DFT-PBEsol predicts that Mo2PdSi3 (space group Amm2) (on the lattice of Mo2GeSi3) (remark: without LO-TO splitting) has a highest zone-center phonon frequency of 344 cm⁻¹.
DFT (LDA) gives BiSbNb2O8 (space group I-4) (remark: doubtful: it includes the strain energy of another functional's geometry) a formation energy of -2.4 eV per atom.